Relaxed structures from a DFT study of OH adsorbed on Mo(110) precovered with 7.1 CO per nm²

They can include metastable forms and reference structures, such as a clean host or a free molecule. Learned potentials proposed many of the starting structures, and made any amorphous part.

A slab (C8HMo64O9), relaxed in rev-vdW-DF2 with the first 32 atoms held:
82
Lattice="10.9074 0 0 -3.6358 10.2836 0 0 0 22.5" pbc="T T F"
Mo 0 0 6
Mo 2.727 0 6
Mo 5.454 0 6
Mo 8.181 0 6
Mo -0.909 2.571 6
Mo 1.818 2.571 6
Mo 4.545 2.571 6
Mo 7.272 2.571 6
Mo -1.818 5.142 6
Mo 0.909 5.142 6
Mo 3.636 5.142 6
Mo 6.363 5.142 6
Mo -2.727 7.713 6
Mo 0 7.713 6
Mo 2.727 7.713 6
Mo 5.454 7.713 6
Mo 0.909 1.285 8.226
Mo 3.636 1.285 8.226
Mo 6.363 1.285 8.226
Mo 9.089 1.285 8.226
Mo 0 3.856 8.226
Mo 2.727 3.856 8.226
Mo 5.454 3.856 8.226
Mo 8.181 3.856 8.226
Mo -0.909 6.427 8.226
Mo 1.818 6.427 8.226
Mo 4.545 6.427 8.226
Mo 7.272 6.427 8.226
Mo -1.818 8.998 8.226
Mo 0.909 8.998 8.226
Mo 3.636 8.998 8.226
Mo 6.363 8.998 8.226
Mo 5.482 0.015 10.446
Mo 8.167 0.002 10.431
Mo 9.989 2.547 10.435
Mo 4.533 2.553 10.437
Mo 6.385 5.148 10.407
Mo 0.933 5.163 10.433
Mo -0.023 7.697 10.437
Mo 2.735 0.006 10.492
Mo 1.805 2.61 10.479
Mo 7.263 2.581 10.503
Mo -1.8 5.116 10.492
Mo 3.666 5.13 10.49
Mo -2.716 7.721 10.479
Mo 2.711 7.722 10.469
Mo 5.443 7.718 10.494
Mo 7.263 10.267 10.473
Mo 3.616 1.293 12.623
Mo 6.368 1.253 12.612
Mo 9.087 1.252 12.63
Mo 2.74 3.861 12.617
Mo 8.159 3.919 12.643
Mo -0.857 6.41 12.619
Mo 1.836 6.395 12.612
Mo 4.529 6.406 12.618
Mo 7.321 6.412 12.616
Mo 6.304 9.06 12.63
Mo 0.93 1.279 12.703
Mo -1.856 8.97 12.671
Mo 3.635 8.956 12.71
Mo -0.002 3.837 12.81
Mo 5.454 3.85 12.756
Mo 0.882 8.988 12.773
O 7.551 8.078 14.041
C 9.859 2.763 14.139
C 1.097 4.833 14.205
C -0.137 7.969 14.207
C 4.476 2.937 14.283
C 6.456 4.872 14.255
C 1.886 9.987 14.256
C 4.523 8.216 14.373
C 1.632 0.623 14.472
O 9.221 2.112 14.948
H 7.499 8.058 15.02
O 1.559 5.266 15.22
O -0.561 7.476 15.213
O 5.842 0.158 15.307
O 4.09 2.585 15.345
O 6.747 5.177 15.367
O 4.903 7.888 15.438
O 1.883 0.312 15.572

A slab (C8HMo64O9), relaxed in rev-vdW-DF2 with the first 32 atoms held:
82
Lattice="10.9074 0 0 -3.6358 10.2836 0 0 0 22.5" pbc="T T F"
Mo 0 0 6
Mo 2.727 0 6
Mo 5.454 0 6
Mo 8.181 0 6
Mo -0.909 2.571 6
Mo 1.818 2.571 6
Mo 4.545 2.571 6
Mo 7.272 2.571 6
Mo -1.818 5.142 6
Mo 0.909 5.142 6
Mo 3.636 5.142 6
Mo 6.363 5.142 6
Mo -2.727 7.713 6
Mo 0 7.713 6
Mo 2.727 7.713 6
Mo 5.454 7.713 6
Mo 0.909 1.285 8.226
Mo 3.636 1.285 8.226
Mo 6.363 1.285 8.226
Mo 9.089 1.285 8.226
Mo 0 3.856 8.226
Mo 2.727 3.856 8.226
Mo 5.454 3.856 8.226
Mo 8.181 3.856 8.226
Mo -0.909 6.427 8.226
Mo 1.818 6.427 8.226
Mo 4.545 6.427 8.226
Mo 7.272 6.427 8.226
Mo -1.818 8.998 8.226
Mo 0.909 8.998 8.226
Mo 3.636 8.998 8.226
Mo 6.363 8.998 8.226
Mo 0.03 0.017 10.447
Mo 5.431 0.015 10.431
Mo -0.903 2.562 10.441
Mo 4.552 2.566 10.429
Mo 0.904 5.16 10.432
Mo -0.006 7.712 10.445
Mo 5.444 7.69 10.425
Mo 8.156 7.703 10.441
Mo 8.195 0.003 10.499
Mo 1.832 2.565 10.498
Mo 7.272 2.592 10.46
Mo 3.62 5.125 10.477
Mo 6.348 5.138 10.49
Mo 9.078 5.126 10.46
Mo 2.731 7.747 10.468
Mo -0.897 10.273 10.473
Mo 0.879 1.295 12.632
Mo 6.326 1.328 12.647
Mo 9.079 1.307 12.613
Mo 2.787 3.836 12.608
Mo 8.227 3.823 12.614
Mo 4.496 6.482 12.633
Mo 3.61 9.021 12.608
Mo 3.679 1.314 12.713
Mo -0.037 3.817 12.656
Mo 5.45 3.92 12.655
Mo -0.917 6.446 12.693
Mo 1.789 6.411 12.705
Mo 7.304 6.418 12.66
Mo -1.761 9.031 12.716
Mo 0.932 8.983 12.691
Mo 6.348 8.963 12.78
O 6.922 4.708 14.058
C 5.652 7.664 14.14
C -0.986 10.224 14.107
C 10.429 0.04 14.247
C 2.331 5.441 14.395
C 1.834 8.504 14.448
C 7.109 1.075 14.503
C -0.829 3.866 14.525
C -1.685 6.938 14.501
O 3.086 0.836 14.85
H 6.986 4.707 15.036
O 5.187 6.92 14.988
O 10.6 0.528 15.316
O 2.588 4.95 15.43
O 2.232 8.413 15.545
O 7.46 0.969 15.609
O -1.244 3.86 15.616
O -2.054 7.073 15.602

A slab (C8HMo64O9), relaxed in rev-vdW-DF2 with the first 32 atoms held:
82
Lattice="10.9074 0 0 -3.6358 10.2836 0 0 0 22.5" pbc="T T F"
Mo 0 0 6
Mo 2.727 0 6
Mo 5.454 0 6
Mo 8.181 0 6
Mo -0.909 2.571 6
Mo 1.818 2.571 6
Mo 4.545 2.571 6
Mo 7.272 2.571 6
Mo -1.818 5.142 6
Mo 0.909 5.142 6
Mo 3.636 5.142 6
Mo 6.363 5.142 6
Mo -2.727 7.713 6
Mo 0 7.713 6
Mo 2.727 7.713 6
Mo 5.454 7.713 6
Mo 0.909 1.285 8.226
Mo 3.636 1.285 8.226
Mo 6.363 1.285 8.226
Mo 9.089 1.285 8.226
Mo 0 3.856 8.226
Mo 2.727 3.856 8.226
Mo 5.454 3.856 8.226
Mo 8.181 3.856 8.226
Mo -0.909 6.427 8.226
Mo 1.818 6.427 8.226
Mo 4.545 6.427 8.226
Mo 7.272 6.427 8.226
Mo -1.818 8.998 8.226
Mo 0.909 8.998 8.226
Mo 3.636 8.998 8.226
Mo 6.363 8.998 8.226
Mo 5.481 0.015 10.446
Mo 8.167 0.002 10.431
Mo 9.989 2.547 10.435
Mo 4.534 2.553 10.437
Mo 6.385 5.148 10.408
Mo 0.933 5.163 10.433
Mo -0.023 7.697 10.437
Mo 2.735 0.006 10.492
Mo 1.805 2.609 10.478
Mo 7.264 2.581 10.502
Mo -1.799 5.116 10.492
Mo 3.666 5.129 10.49
Mo -2.716 7.721 10.479
Mo 2.711 7.723 10.469
Mo 5.443 7.717 10.494
Mo 7.262 10.267 10.473
Mo 3.616 1.293 12.622
Mo 6.369 1.253 12.612
Mo 9.087 1.25 12.63
Mo 2.74 3.861 12.617
Mo 8.16 3.918 12.643
Mo -0.856 6.41 12.62
Mo 1.837 6.395 12.611
Mo 4.529 6.406 12.618
Mo 7.32 6.411 12.617
Mo 6.303 9.06 12.63
Mo 0.929 1.279 12.704
Mo -1.857 8.97 12.67
Mo 3.634 8.956 12.711
Mo -0.002 3.836 12.809
Mo 5.454 3.85 12.756
Mo 0.881 8.987 12.775
O 7.55 8.078 14.041
C 9.867 2.757 14.139
C 1.095 4.838 14.204
C -0.137 7.969 14.207
C 4.466 2.949 14.284
C 6.475 4.856 14.255
C 1.882 9.997 14.252
C 4.519 8.208 14.372
C 1.632 0.622 14.472
O 9.229 2.104 14.947
H 7.498 8.061 15.021
O 1.553 5.271 15.22
O -0.567 7.471 15.209
O 5.84 0.175 15.3
O 4.076 2.6 15.346
O 6.769 5.155 15.369
O 4.897 7.876 15.437
O 1.883 0.309 15.571

A slab (C8HMo64O9), relaxed in rev-vdW-DF2 with the first 32 atoms held:
82
Lattice="10.9074 0 0 -3.6358 10.2836 0 0 0 22.5" pbc="T T F"
Mo 0 0 6
Mo 2.727 0 6
Mo 5.454 0 6
Mo 8.181 0 6
Mo -0.909 2.571 6
Mo 1.818 2.571 6
Mo 4.545 2.571 6
Mo 7.272 2.571 6
Mo -1.818 5.142 6
Mo 0.909 5.142 6
Mo 3.636 5.142 6
Mo 6.363 5.142 6
Mo -2.727 7.713 6
Mo 0 7.713 6
Mo 2.727 7.713 6
Mo 5.454 7.713 6
Mo 0.909 1.285 8.226
Mo 3.636 1.285 8.226
Mo 6.363 1.285 8.226
Mo 9.089 1.285 8.226
Mo 0 3.856 8.226
Mo 2.727 3.856 8.226
Mo 5.454 3.856 8.226
Mo 8.181 3.856 8.226
Mo -0.909 6.427 8.226
Mo 1.818 6.427 8.226
Mo 4.545 6.427 8.226
Mo 7.272 6.427 8.226
Mo -1.818 8.998 8.226
Mo 0.909 8.998 8.226
Mo 3.636 8.998 8.226
Mo 6.363 8.998 8.226
Mo 0.03 0.019 10.449
Mo 5.441 0.003 10.426
Mo 4.554 2.565 10.438
Mo 10.001 2.559 10.438
Mo 0.903 5.159 10.431
Mo -0.005 7.711 10.448
Mo 5.444 7.69 10.427
Mo 8.157 7.706 10.439
Mo 8.194 0.001 10.494
Mo 1.828 2.567 10.497
Mo 7.28 2.589 10.457
Mo 3.616 5.131 10.474
Mo 6.348 5.14 10.495
Mo 9.077 5.129 10.463
Mo 2.726 7.745 10.465
Mo -0.894 10.274 10.476
Mo 0.867 1.307 12.633
Mo 9.07 1.309 12.621
Mo 2.776 3.843 12.607
Mo 8.233 3.802 12.623
Mo 5.446 3.927 12.638
Mo 4.485 6.485 12.633
Mo 3.615 9.045 12.628
Mo 3.672 1.31 12.686
Mo 6.356 1.301 12.65
Mo -0.033 3.831 12.66
Mo 1.791 6.419 12.713
Mo 7.299 6.413 12.653
Mo -0.911 6.452 12.694
Mo -1.754 9.036 12.706
Mo 0.946 8.986 12.7
Mo 6.346 8.964 12.774
O 6.941 4.724 14.044
C 2.556 0.004 14.096
C 5.685 7.645 14.132
C 10.334 0.042 14.263
C 2.378 5.463 14.397
C 1.904 8.559 14.444
C 5.953 1.897 14.543
C -0.797 3.946 14.539
C -1.688 6.991 14.484
O 2.954 0.91 14.842
H 6.966 4.711 15.024
O 5.22 6.912 14.988
O 10.451 0.532 15.337
O 2.647 4.969 15.428
O 2.336 8.487 15.53
O 5.799 2.235 15.647
O -1.188 3.967 15.638
O -2.054 7.143 15.585

A slab (C8HMo64O9), relaxed in rev-vdW-DF2 with the first 32 atoms held:
82
Lattice="10.9074 0 0 -3.6358 10.2836 0 0 0 22.5" pbc="T T F"
Mo 0 0 6
Mo 2.727 0 6
Mo 5.454 0 6
Mo 8.181 0 6
Mo -0.909 2.571 6
Mo 1.818 2.571 6
Mo 4.545 2.571 6
Mo 7.272 2.571 6
Mo -1.818 5.142 6
Mo 0.909 5.142 6
Mo 3.636 5.142 6
Mo 6.363 5.142 6
Mo -2.727 7.713 6
Mo 0 7.713 6
Mo 2.727 7.713 6
Mo 5.454 7.713 6
Mo 0.909 1.285 8.226
Mo 3.636 1.285 8.226
Mo 6.363 1.285 8.226
Mo 9.089 1.285 8.226
Mo 0 3.856 8.226
Mo 2.727 3.856 8.226
Mo 5.454 3.856 8.226
Mo 8.181 3.856 8.226
Mo -0.909 6.427 8.226
Mo 1.818 6.427 8.226
Mo 4.545 6.427 8.226
Mo 7.272 6.427 8.226
Mo -1.818 8.998 8.226
Mo 0.909 8.998 8.226
Mo 3.636 8.998 8.226
Mo 6.363 8.998 8.226
Mo 5.466 0.002 10.416
Mo 4.547 2.545 10.441
Mo 9.992 2.543 10.442
Mo 6.388 5.146 10.414
Mo 0.924 5.17 10.437
Mo 2.728 0.01 10.469
Mo 8.153 0.023 10.45
Mo 1.807 2.603 10.47
Mo 7.261 2.603 10.478
Mo -1.799 5.116 10.485
Mo 3.667 5.127 10.492
Mo -2.704 7.712 10.492
Mo -0.011 7.714 10.467
Mo 2.721 7.718 10.466
Mo 5.448 7.715 10.49
Mo 7.27 10.257 10.467
Mo 3.63 1.264 12.609
Mo 9.086 1.273 12.595
Mo 2.742 3.857 12.618
Mo 1.842 6.402 12.611
Mo 4.533 6.392 12.624
Mo 7.328 6.401 12.622
Mo 6.289 9.05 12.623
Mo 6.338 1.237 12.709
Mo 0.918 1.261 12.696
Mo 8.161 3.901 12.658
Mo -0.863 6.386 12.697
Mo 0.823 8.934 12.678
Mo -1.858 8.975 12.667
Mo 3.617 8.969 12.695
Mo -0.002 3.838 12.766
Mo 5.456 3.839 12.764
O 7.55 8.087 14.031
C -0.929 2.81 14.25
C 1.109 4.789 14.195
C -0.06 7.907 14.154
C 4.547 2.83 14.274
C 6.422 4.893 14.255
C 4.438 8.134 14.344
C 1.569 0.604 14.486
C 6.895 0.656 14.575
O -0.685 7.169 14.917
H 7.514 8.075 15.012
O 1.544 5.173 15.239
O 4.146 2.446 15.323
O 9.571 2.385 15.283
O 6.734 5.196 15.363
O 4.807 7.768 15.403
O 1.787 0.276 15.587
O 7.081 0.497 15.71
